- Mg2Zn2H5F3 [Cm]: PBE average electron effective mass 0.47 mₑ
- GaAl3As2SbP [Pm], Zn substituting for Ga, 1 in 4: PBE (remark: doubtful) substitutional energy 0.44 eV
- GeSiO4 [P21], neutral O vacancy (site 2 of 4), 24-atom cell, from the pure elements: PBEsol+D3(BJ) (remark: doubtful: it includes the strain energy of another functional's geometry) defect formation energy 3.03 eV
- MoGeSi [I4mm], (110) surface, 4.6 Å film: PBEsol surface formation energy 2.10 J/m²
- Ge2Si [P3m1], (11-20) surface, 4.0 Å film, hydrogen-capped: r2SCAN EA 2.73 eV
- trigonal TiMo3CN3 [P3m1], neutral missing Mo atom (site 2 of 3), 32-atom cell, from the pure elements: PBEsol defect formation energy 4.78 eV
- trigonal InGa2PAs2 [P3m1], Zn at the In position, 1 in 4: PBE+D3 calculated energy gap between occupied and unoccupied states 0.000 eV
- MoSeTe [Pm]: MS2 (remark: doubtful: it includes the strain energy of another functional's geometry) formation energy -0.42 eV per atom
- trigonal Pd2AuSn2 (11-20) [P3m1], 8.9 Å film: PBEsol work function φ 4.63 eV
- wurtzite SiGe [P63mc], (11-20) surface, 11.9 Å film, hydrogen-capped: LDA ionization energy 4.58 eV
- Cu [Fm-3m], (001) surface, 5.3 Å film: r2SCAN+D3(BJ) DOS within ~0.2 eV of E_F 0.301 states/eV per atom
- trigonal Ta2NbCo9 [P-3m1]: PBE formation energy -0.22 eV per atom